Simulation summary

Formula, Space group, Case, Method, Remark, Result
hydroxylated monoclinic ZrO₂(1̄11) with 4.5 bridging OH nm⁻², -, "reaction [C5H7O2]* + MoO2Cl2 → Cl* + [C5H7O2]MoO2Cl* at a full inhibitor layer of acetylacetone (enol) (bound by Hacac + OH* → C5H7O2* + H2O; 3.0 per nm²), 1.33 nm² slab cell, gas phase at 10 Pa", transition-state theory on r²SCAN+rVV10, "not checked against measurements; an unconfirmed saddle; the product can fall back, so it assumes a further step that takes 1 s; with estimated vibrations", "log10(r_net / s⁻¹) per site at 250 °C, competing reactions neglected -9.5; log10(r_net / s⁻¹) per site at 400 °C, competing reactions neglected -10.6; log10(r_net / s⁻¹) per site at 550 °C, competing reactions neglected -11.4"
fluorinated (1̄11)-oriented slab of monoclinic HfO₂ with 18.3 × 10¹⁴ fluorine atoms per cm², -, "ligand transfer F* + TiCl4 → Cl* + TiFCl3, which hands Cl to a top Hf atom (originally bonded to 5 F and 3 O; already with 1 Cl in place of as many F), 1.31 nm² slab cell", r²SCAN+rVV10, "the saddle may be that of another motion; the starting surface has a lower form; the surface is metastable, as it has a lower form", ΔZPE of activation from the adsorbed state -0.01 eV; ΔZPE of the transition state relative to the separated reactants 0.02 eV
Si₃N₄/Si(001), -, Si atom (bonded to 1 O at 1.61 Å and 3 N at 1.67 to 1.77 Å; bonded to the added O; 1.7 Å into the amorphous Si3N4 from the interface) at an N dangling bond (backed by two Si) with O in place of the N (charge 0; 0.6 Å into the amorphous Si3N4 from the interface) in a stack, HSE06 ΔSCF, atoms' shifts narrowly missed their lab check; one small model of the interface; the frozen core made Si's shifts 12% too large in test molecules; includes this model's interface dipole, Si 2p binding energy minus its mean over interior atoms of the silicon without the defect 2.89 eV
AbbA AcB structure of the antiparallel (AP) bilayer with HfSe₂ above GaSe, -, "stacking notation starts at the bottom, capitals mark anions, common in-plane lattice imposed on the layers", HSE06-D3(BJ) on r²SCAN+rVV10 geometries, not checked against measurements, electrostatic potential step Δφ across the slab (vacuum above minus below) -70.2 mV
In₂O₃ in the amorphous state, -, "In atom (bonded to 5 O; 2.58 Å from the defect) at interstitial H (charge -1; as H on metal; nearest metals In at 1.9 Å, In at 1.9 Å, In at 2.6 Å, In at 2.6 Å and In at 3.8 Å)", HSE06 on r²SCAN geometries, "such values missed their lab check, which had only other elements; a learned potential made the glass; usually not the lowest form at this charge", C_Q(¹¹⁵In) 201 MHz
cubic Al₃Lu, Pm3̄m, aluminum antisite on the lutetium site, RPBE + dilute-defect thermodynamics, not checked against measurements, effective E_f of the defect in stoichiometric material at low T 1.36 eV
polar dissociation of an isolated CH₂ClCH₂Cl molecule by electron impact to isomerized CH₂ClCH₂⁺ and Cl⁻, -, "parent molecule: 1,2-dichloroethane", B2GP-PLYP-D3(BJ)//ωB97X-D3(BJ), not checked against measurements, thermochemical threshold at 0 K 7.57 eV
amorphous In-Ga-Zn oxide (In:Ga:Zn = 10:1:1), -, "Zn atom (bonded to 4 O; 3.91 Å from the defect) at an O vacancy (charge 0; the missing O was bonded to 3 In; nearest metals In at 1.5 Å, In at 1.9 Å, In at 2.6 Å, In at 3.0 Å and In at 3.5 Å)", LAK on r²SCAN geometries, such values missed their lab check; a learned potential made the glass, ⁶⁷Zn quadrupole coupling C_Q (eQV_zz/h) 19.8 MHz
hexagonal 2H-MoSe₂ (P63/mmc) with Mo sites 4.17% occupied by Nb (6.7×10²⁰ dopants/cm³), -, "bulk layered structure, periodically repeated neutral impurities, r2SCAN+rVV10 lattice of the pure host, spin-orbit coupling not included", TASK on r²SCAN+rVV10 geometries, not checked against measurements, zone-folding-corrected Fermi velocity ratio v_F(doped)/v_F(undoped band) 0.94; band-unfolding weight on the Fermi surface 78 %; Nb contribution to the band at the Fermi level 6.2 %; pre-doping band weight on the replaced atom at E_F 3.2 %
"wurtzite ZnO doped with 25% Mg on the cation sites, with the dopants aligned in continuous columns along the c axis", -, "zero stress, Zn₃₆Mg₁₂O₄₈ supercell, lowest-energy unconstrained polarization switching path found for 48 formula units", HSE06 on r²SCAN+rVV10 geometries, -, computed E_g (at the transition state) 3.13 eV
pair of neutral Fe and Bi atoms in vacuum, -, "zero of energy at infinitely separated atoms, lowest electronic state obtained", scalar-relativistic PBE0, "not checked against measurements; lacks spin-orbit coupling, which matters here", interaction energy at a separation of 1.6 Å 14.80 eV; interaction energy at a separation of 1.8 Å 5.246 eV; interaction energy at a separation of 2 Å 1.057 eV; interaction energy at a separation of 2.2 Å -0.658 eV; interaction energy at a separation of 2.4 Å -1.165 eV
a parallel bilayer of WS2 sliding from AbA BcB to AbA CaC stacking, -, "under a vertical pressure of 8 GPa, sites lettered from the bottom, anions in capitals", rev-vdW-DF2, not checked against measurements; sensitive to the choice of valence shells, interlayer sliding barrier 59.29 meV per unit cell; activation energy per unit area for layer sliding 6.812 meV/Å^2; peak shear stress between the layers 1861 MPa
aluminium nitride (AlN), -, "sodium at an interstitial site, charge state +1", HSE06, -, sodium–nitrogen distance for the 3 closest nitrogen neighbors 2.09 Å; harmonic sodium–nitrogen stretch constant for the 3 closest nitrogen atoms 6.8 eV/Å²; sodium–aluminum distance for the 3 closest aluminum neighbors 2.19 Å; harmonic sodium–aluminum stretch constant for the 3 closest aluminum atoms 8.0 eV/Å²; Na–N distance (4th to 6th nearest N atoms) 2.30 Å; Na–N stretching force constant for the 4th to 6th nearest N atoms 1.9 eV/Å²
gas-phase dissociative electron attachment e⁻ + Si(CH2SiMe3)F3 → SiF3 + CH2SiMe3⁻, -, -, ωB97M-V//ωB97X-D3(BJ), not checked against measurements, thermochemical threshold at 0 K 3.63 eV
amorphous indium gallium zinc oxide with an atomic ratio of In:Ga:Zn = 2:3:1, -, "O atom (neighbours Ga at 1.90 Å (which has 5 O), In at 2.16 Å (5 O), In at 2.17 Å (6 O); 3.92 Å from the defect) at an O vacancy (charge 0; the missing O was bonded to 1 In and 2 Ga; nearest metals Ga at 1.4 Å, Ga at 1.7 Å, In at 2.3 Å, Ga at 3.5 Å and Zn at 3.6 Å)", r²SCAN ΔSCF, not checked against measurements; a learned potential made the glass, O 1s XPS binding energy shift vs. the mean over O atoms in the defect-free film -0.39 eV
reaction cyclo[CH2CH2CH2CH2CH]* → cyclo[CH2CH2CH2CHCH]* + H* on Si-terminated TiSi(210) (axes b < c < a), -, -, optB88-vdW//rev-vdW-DF2, not checked against measurements, reaction energy with each species adsorbed separately 0.15 eV
splitting of chemisorbed CH₂CHCH into adsorbed CHCHCH and a hydrogen adatom on Si-terminated C54-type TiSi₂(111), -, -, r²SCAN+rVV10//rev-vdW-DF2, not checked against measurements, reaction energy with each species adsorbed separately -0.03 eV
orthorhombic nickel monosilicide (NiSi), Pnma, platinum substitutional on nickel, r2SCAN, not checked against measurements, "Pt impurity formation energy, referenced to bulk Pt and bulk Ni -0.30 eV"
tetragonal (P42/nmc) HfO2 with Sc on 12.5% of the cation sites and F on 6.25% of the anion sites, -, "stress-free, one quasi-random Hf28Sc4O60F4 cell", r²SCAN+rVV10, "the tetragonal cell is distorted, and is tetragonal only on average", cell volume per cation 33.16 Å³
B2(ads) → 2 B(ads) on Ru(0001), -, -, rev-vdW-DF2, not checked against measurements, reaction energy with each species adsorbed separately 0.08 eV
abstraction reaction SiH₃N(CH₃)₂ + OH → SiH₂N(CH₃)₂ + H₂O in the gas phase, -, -, transition-state theory with Eckart tunneling on PBE0-D3(BJ)//ωB97X-D3(BJ), "overstated, as the saddle lies below the reactants", "log10 k at 100 °C (high-pressure limit, k in cm³ molecule⁻¹ s⁻¹) -10.7; log10 k at 200 °C (high-pressure limit, k in cm³ molecule⁻¹ s⁻¹) -11.1; log10 k at 300 °C (high-pressure limit, k in cm³ molecule⁻¹ s⁻¹) -11.3; log10 k at 400 °C (high-pressure limit, k in cm³ molecule⁻¹ s⁻¹) -11.4"
Co at the Σ5 (001) twist grain boundary in fcc Rh, -, "substituting for Rh, 2.77 solute atoms per nm²", r2SCAN, -, nearest-neighbor Co-Rh distance (shortest) 2.62 Å; q_Bader(Co solute) 0.48 e; solute-induced expansion normal to the boundary (relative to the clean boundary) -0.05 Å; μ(Co solute) 2.14 Bohr magnetons
"Pt(MeCp)Me3 adsorbed on Si0.5Ge0.5(100), with OH on each dimer's Si and H on its Ge, on alternate sides of the row", -, "coverage 0.82 per nm², intact", r²SCAN+rVV10, one random arrangement of the alloy, "adsorbate charge state from Bader charge analysis (net charge, electron gain negative) 0.02 e; ΔE_vac on adsorption -0.34 eV"
InGaZnO₄ (space group R3m) with 6.25% Ta substitution on the Ga sublattice (7.7×10²⁰ cm⁻³), -, "crystalline, Ga and Zn in distinct layers, ordered neutral dopants, lattice constants fixed at pristine r2SCAN values, SOC neglected", TASK on r²SCAN geometries, the same calculation in HSE06 missed its lab check, "computed electron-induced band gap change in the pristine host (jellium model, equal carrier density) -0.039 eV; optical band gap widening (undoped host, same electron concentration, jellium background) 1.337 eV; optical mass m_opt with the donors replaced by host atoms and jellium at the same free-electron count 0.503 mₑ; unscreened free-carrier plasma energy of the undoped crystal with as many electrons and a uniform neutralising background 2.05 eV"
Ag at the Σ11 (113)[1-10] symmetric tilt grain boundary in fcc Cu, -, "substituting for Cu, 4.72 solute atoms per nm²", r²SCAN + Landauer transport, this method missed its lab check on pure metals' clean boundaries; may not be converged, excess specific resistance relative to the clean boundary 0.0199 fΩ m²; Sharvin-corrected specific resistance 0.0849 fΩ m²; R̄ 8.78 %; Landauer conductance per unit cross-sectional area 1.035 ×10¹⁵ S/m²
"β-Si₃N₄(0001) (NH₂: 6.0 nm⁻², NH: 6.0 nm⁻²)", -, "band of the antisymmetric C-H stretch of CH3 bonded to C (2 modes per cell) at the reacting site after the step N-H* + Si(nPr)Cl3 → N-Si(nPr)Cl2* + HCl, 1.5 nm² per periodic cell", PBEsol, the product may have lower forms, avg. bond length (stretching bonds) 1.104 Å
interstitial oxygen in amorphous indium zinc oxide (In:Zn = 1:3), -, "at a site where it rests at charge 0 as a peroxide ion, with O bonded to Zn at 2.12 Å, In at 2.16 Å, and O bonded to Zn at 1.99 Å, Zn at 2.04 Å, Zn at 2.13 Å, Fermi level at the conduction band minimum, against ½O2", HISS, "a learned potential made the glass; not checked against measurements, and a related check on crystals missed; a single hole may be bound too weakly; one site in one model", formation energy of the defect in the -1 charge state -0.07 eV
hydroxyl-terminated α-Al₂O₃(0001) at a bridging OH coverage of 15.3 nm⁻², -, "C atom (bonded to 2 F, and to O of the surface) of intact adsorbed CF2, θ = 0.73 nm⁻²", HSE06 ΔSCF on r²SCAN+rVV10 geometries, not checked against measurements, E_B(C 1s) − E_B(C 1s of C bonded to 2 F in gas-phase CF₂) -5.24 eV
pristine Pt(111), -, "reaction RuCpEt(CO)2 → Ru(C5H5)(CO)2* + Et* (RuCpEt(CO)2 = dicarbonyl(cyclopentadienyl)(ethyl)ruthenium), 1.07 nm² slab cell, gas phase at 10 Pa", transition-state theory on r²SCAN+rVV10, this method missed its lab check on sticking probabilities; a lower path may exist; its electronic state is in doubt; with estimated vibrations, "log10(r_net / s⁻¹) per site at 150 °C, competing reactions neglected 2.0; log10(r_net / s⁻¹) per site at 250 °C, competing reactions neglected 3.8; log10(r_net / s⁻¹) per site at 350 °C, competing reactions neglected 4.1; log10(r_net / s⁻¹) per site at 450 °C, competing reactions neglected 4.1"
sandwich of non-crystalline SiO₂ between tungsten (110) slabs enriched in oxygen by 1.8 atoms per nm², -, Si atom (bonded to 2 O at 1.62 to 1.76 Å and 2 W at 2.36 to 2.85 Å; 1.9 Å into the amorphous SiO2 from the electrode's outer plane) in a stack, LAK ΔSCF on r²SCAN geometries, "atoms' shifts narrowly missed their lab check; one small model of the interface; the stack has a lower, rebuilt form; the oxide's binding energies are probably too high", "Si 2p XPS peak position in binding energy (E_F = 0, calibrated to one measured peak) 100.82 eV"
interstitial hydrogen in amorphous indium zinc oxide (In:Zn = 1:2), -, "charge +1, H bonded to an O whose neighbours are Zn at 2.11 Å, Zn at 2.13 Å, In at 2.31 Å, next O at 1.89 Å from the H", r2SCAN, a learned potential made the glass; this method's wavenumbers just missed their lab check, harmonic O-H stretching frequency 3288 1/cm; oxygen–hydrogen bond length 0.989 Å; Bader net charge on hydrogen 0.60 e
Nb2C, P-3m1, r2SCAN structure, r²SCAN + spin-orbit coupling, the lattice has imaginary phonons at 295 K in one or more functionals, Fermi velocity averaged over the Fermi surface 4.84 ×10⁵ m/s